Simulation summary

formula; space group; system; method; remark; result
oxidative addition reaction IrH(CO)3 + CH4 → IrH2(CH3)(CO)3 in the gas phase; -; -; PBE0-D3(BJ)//ωB97X-D3(BJ); the same calculation in ωB97M-V missed its lab check on activation energies; activation enthalpy at 298 K relative to the separated reactants on the singlet surface 88.6 kJ mol⁻¹
anatase TiO2; I4_1/amd, tetragonal; nitrogen-on-oxygen substitution (NO), M_tot = 1 μ_B at q = +2, M_tot = 0 μ_B at q = +1, metastable state at q = +2; DD-r2SCAN; "one charge is never the lowest (negative U); the host also self-traps holes; such values missed their lab check"; "vertical emission energy for recombination of a valence band hole with the defect in charge state +1 1.25 eV; Franck-Condon photoionization energy for hole release from charge +2 3.86 eV"
MoP; P-6m2; free-standing 1.13 nm thick (11-20) film, 7 atomic layers, with 5.6 H atoms/nm² adsorbed in an ordered layer on the top face; RPBE on rescaled r2SCAN geometries; not checked against measurements; adsorption energy per H atom relative to ½ H2 (negative = bound, no ZPE) -0.44 eV
α-Al2O3; R-3c, rhombohedral; gallium–silicon complex (GaAl–SiAl), charge 0, spin 1/2, about C3 symmetry, nucleus: Al with 6 O at 1.84 to 2.01 Å, 3.31 Å from the atom with the most spin, mean of 3 alike; HSE06; "this charge is never the stable one; the isotropic part lacks core polarization"; "isotropic hyperfine parameter a for ²⁷Al 5.00 MHz; ²⁷Al anisotropic hyperfine constant b (A∥ = a + 2b) 0.56 MHz"
Ge(111) with one H on each top Ge atom; -; etch step (*Ge)3GeBr + H2O(g) → (*Ge)2GeBr(OH) + *GeH (H2O breaking the Ge-Ge back bond), surface area of 1.25 nm² per cell; r2SCAN+rVV10; -; "interatomic Ge-O distance in the activated complex (bond made by the reaction) 1.90 Å; interatomic Ge-H distance in the activated complex (bond made by the reaction) 1.70 Å; interatomic O-H distance in the activated complex (bond cleaved by the reaction) 1.27 Å; r‡(Ge-Ge), bond cleaved in the reaction 3.35 Å; minimum possible magnitude of the TS imaginary frequency 861 1/cm"
polar Pca2₁ phase of Hf0.75Zr0.25O2 with 3.12 cat.% Si; -; zero stress, single Hf23Zr8SiO64 SQS, single domain, axis 1 ∥ long axis, axis 3 ∥ P (fluorite reference); PBEsol; not checked against measurements; "stress-form piezoelectric constant (e33) -1.53 C m⁻²; stress-form piezoelectric constant (e31) -1.97 C m⁻²; stress-form piezoelectric constant (e32) -1.54 C m⁻²; stress-form piezoelectric constant (e15) -0.41 C m⁻²; stress-form piezoelectric constant (e24) 0.82 C m⁻²"
Y on the Hf sublattice at the 180° domain boundary on (010) in polar orthorhombic Hf0.5Zr0.5O2 (Pca2_1, No. 29); -; tetragonal pattern kept, polar layers in register, cation planes ordered alternately along c, -2% biaxial strain transverse to the polar axis, charge -1, defect at (0, 0, 0) (non-polar parent cell), 1 defect per 53 Å² of wall; LDA on r2SCAN+rVV10 geometries; "not checked against measurements; uncorrected for its images' field, which can attract the wall"; magnitude of the defect energy difference between the two domains 0.007 eV
near-interfacial V_O in model 2 of an amorphous HfO2/SiO2 bilayer, both layers amorphous; -; 5.3 Å into the amorphous SiO2 from interface 1, total charge 0, reaction: Si-Si + a free H atom → Si• + H-Si, or a bridge of H; HISS; "one path at one site in one model; not checked against measurements"; "forward energy barrier 0.13 eV; barrier height for the reverse reaction 1.88 eV; reaction energy (negative = exothermic) -1.75 eV"
Cl diffusion along the Σ5(210)[001] STGB in fcc Ir; -; -; r2SCAN; this method missed its lab check; segregation energy from the energetically most favorable site in bulk iridium (negative if exothermic) -2.05 eV
amorphous Si3N4 with 4.3 NH2 and 4.3 NH per nm²; -; reaction NH2* + H2O2 → OOH* + NH3 (surface group's replacement), in-plane supercell area of 1.16 nm²; HSE06-D3(BJ)//r2SCAN+rVV10; "not checked against measurements; its edge-sharing tetrahedra may be unusually reactive; one patch of a glass that a learned potential made"; "overall reaction energy ΔE (isolated reactants → isolated products) -0.38 eV; ΔE (separated reactants → adsorbed products, before desorption) -0.68 eV; gaseous product desorption energy 0.30 eV"
bare Co(0001) slab; -; Cl atom (bonded to Ta) of intact adsorbed TaCl5, at a coverage of 1.19/nm²; r2SCAN on r2SCAN+rVV10 geometries; a charge-transfer final state, so the main line may lie higher; "Bader atomic charge q(Cl) in the core-hole final state, hole charge counted 0.02 e; ΔN_Bader of the adsorbate (core-hole state minus ground state, overestimates charge transfer) 0.88"
clean (110) AlAs; -; reaction InCH3(g) → InCH3* (adsorption of a growth species), in-plane supercell area of 1.36 nm²; r2SCAN+rVV10; its k-points omit Γ, so the gap may be too wide; "highest occupied level of the slab before adsorption, relative to vacuum -5.81 eV; LUS of the slab before adsorption vs. E_vac -3.96 eV; E_HOMO of the slab after adsorption, referenced to the vacuum level -5.46 eV; slab LUMO energy with the molecule adsorbed, vacuum-referenced -3.66 eV"
amorphous InZnO_x (In/Zn = 5/1); -; In atom (bonded to 6 O at 2.06 to 2.46 Å), no defects, quench #5; LAK on r2SCAN geometries; "such values missed their lab check, which had only other elements; a learned potential made the glass"; ¹¹⁵In NQCC (C_Q) 167 MHz
hydroxylated α-cristobalite SiO2(101) (single silanols, 4.9 OH/nm²); -; "C atom (in C5H15N2O3Sn; bonded to 3 H and O) of the adsorbed product of the step O-SnMe(NMe2)2* + O3 → O-Sn(NMe2)2(OOOMe)* (earlier: SnMe(NMe2)3 binds at O-H and loses NMe2 as HNMe2), at a coverage of 0.61/nm²"; r2SCAN+rVV10; the product may have lower forms; "bond length d(C-H) 1.09 Å; bond length d(C-O) 1.43 Å; z − z(top heavy atom of the adsorbate-free surface) 1.1 Å"
Na atom occupying an Hf site in amorphous Hf41Si11N48; -; avg. over sites; r2SCAN; "not checked against measurements; a learned potential made the glass; only 2 sites gave a value; sites were chosen for an easy hop of the host's atom"; "vacancy exchange barrier with a neighboring Hf vacancy 0.35 eV; activation energy offset from hafnium self-diffusion by vacancy hopping (migration energy difference minus vacancy binding energy) -0.89 eV"
reactant complex of the gas-phase ligand exchange PtH2(MeCp)(CH3) + BH3 → PtH3(MeCp) + BH2CH3; -; in the singlet electronic state; ωB97X-D3(BJ); -; "entropy minus the summed entropies of the isolated reactants, all at 1 bar and 298 K -143.0 J/(mol K); Pt···B separation in the additional bonding contact between the reactants 2.57 Å; MBO(Pt–B) for the additional bond between reactants 1 and 2 0.24; H···B separation in the additional bonding contact between the reactants 1.50 Å; MBO(H–B) for the additional bond between reactants 1 and 2 0.29; sum of Hirshfeld atomic charges Σq over the fragment from reactant 1 0.35 e"
InSb (F-43m) with Mg replacing 3.12% of the In atoms (4.5×10²⁰ cm⁻³); -; ordered array of charge-neutral dopants, undoped lattice constants from r2SCAN+rVV10; r2SCAN; not checked against measurements; SOC-induced change in E_VBM − EF (undoped host, rigid-band approximation, same hole concentration) 0.161 eV
fluorinated wurtzite ZnO(0001), with 5.6 bridging F per nm²; -; recoil ejection of O from the surface, primary knock-on atom O, 1.69 Å deeper than the outermost atom, 4 O–Zn bonds to the slab, directed along the normal toward vacuum, 1.08 nm² cell, 0 K; r2SCAN molecular dynamics; "not checked against measurements; from the kinematics of one elastic head-on hit from behind, so not a sputtering threshold"; "lowest helium ion kinetic energy that can impart the threshold recoil 13.6 eV; lowest neon ion kinetic energy that can impart the threshold recoil 8.84 eV; lowest argon ion kinetic energy that can impart the threshold recoil 10.7 eV; lowest krypton ion kinetic energy that can impart the threshold recoil 16.2 eV; lowest xenon ion kinetic energy that can impart the threshold recoil 22.5 eV; minimum electron kinetic energy needed to reach the recoil threshold 60.1 keV"
β-Ga2O3; -; hafnium–vacancy complex (HfGa–VO), CN(Ga site) = 6 O at 2.00 Å on average, CN(O site) = 3 Ga at 1.87 Å on average, total moment 1 μ_B in the +2 charge state and 0 μ_B in the +1 charge state, using the metastable structure of the +2 charge state; HISS; "one charge is never the lowest (negative U); the pair isn't bound at some charges; the host also self-traps holes; such barriers missed their lab check, and real ones can be far lower"; "hole capture barrier Eb (classical, CCD, initial charge state q = +1) 0.12 eV; Marcus activation energy for hole capture by the defect in charge state +1 0.07 eV"
amorphous InGaZnO_x (In/Ga/Zn molar ratio 2/1/1); -; "O atom (neighbours Ga at 1.82 Å (which has 4 O), Zn at 2.08 Å (4 O), Zn at 2.09 Å (4 O), In at 2.26 Å (4 O); 2.1 Å from the defect) at an O vacancy (charge 0; the missing O was bonded to 1 In and 2 Ga; nearest metals In at 1.6 Å, Ga at 1.7 Å, Ga at 2.2 Å, Zn at 3.4 Å and Zn at 3.5 Å), 1 eV smearing, energy calibration from the experimental ZnO peak position"; r2SCAN with a full core hole; "such values missed their lab check; a learned potential made the glass"; "O K-edge XANES onset energy at σ = 0.25 Mb 531.89 eV; absorption-weighted mean photon energy ⟨E⟩ at the O K edge from 528 to 548 eV 538.83 eV; E_peak (O K-edge XAS, peak 1 of 4) 533.8 eV; O K-edge photoabsorption peak location (no. 2 of 4) 538.1 eV; photon energy at the 3rd of 4 O K-edge absorption maxima 542.7 eV; O K-edge XAS peak position (4th of 4 peaks) 546.7 eV"
the reaction Si2Cl6* → SiCl2SiCl3* + Cl* on Si-terminated PtSi(011) (axes b < a < c) precovered with 3.8 PF3 per nm²; -; 1.58 nm² cell; harmonic transition-state theory on optB88-vdW//rev-vdW-DF2; "the same calculation in rev-vdW-DF2 missed its lab check on clean surfaces' barriers; the layer has a lower arrangement that the search missed; the surface itself rearranges; DFT didn't follow the whole path; may be too fast, as any rise to the separated fragments isn't counted"; "log10 of the rate constant of the forward reaction in s⁻¹ at 200 °C 3.7; log10 of the rate constant of the forward reaction in s⁻¹ at 300 °C 5.0; log10 of the rate constant of the forward reaction in s⁻¹ at 400 °C 5.9; log10 γ (reaction probability per gas-phase collision with the surface, no blocking by the layer, 300 °C) -6.2"
rutile TiO2 codoped with 1 B_Ti and 1 Ta_Ti per 16 f.u.; -; lowest-energy configuration found, relaxed to zero stress, space group P1, parent rutile axes with a ≤ b; PBEsol on r2SCAN+rVV10 geometries; "not checked against measurements; the rutile cell can't hold a distortion that may lower it"; "average Born effective charge of Ti along the a axis 5.90 e; average Born dynamical charge of Ti along b 5.98 e; mean Born effective charge Z*cc of Ti 7.21 e; average Born effective charge of Ta along the a axis 7.40 e; average Born dynamical charge of Ta along b 8.05 e; mean Born effective charge Z*cc of Ta 7.43 e"
oxygen vacancy (V_O) in amorphous indium magnesium oxide with In:Mg = 5:1; -; -; HSE06 (relaxed in HSE06); "a learned potential made the glass; not checked against measurements; the RPA puts such levels lower in energy; leaves out sites that trap nothing; some of its traps are shallow in r2SCAN, and may ionise in a larger cell"; "σ of ε(+2/0) over sites 0.38 eV; σ of ε(+2/0) over sites, after any downhill hop at each charge 0.31 eV; standard deviation over sites of the +2/0 transition level, both charges at one site 0.29 eV"
AlHCl adsorbed on Al-terminated D023-ZrAl3(110); -; -; rev-vdW-DF2; -; "minimum Al-Al bond length between adsorbate and surface 2.65 Å; minimum adsorbate–surface Al–Zr distance 2.75 Å; minimum adsorbate–surface H–Al distance 1.76 Å; r(Al–Cl) within the adsorbate 2.13 Å; r(Al–H) within the adsorbate 1.78 Å"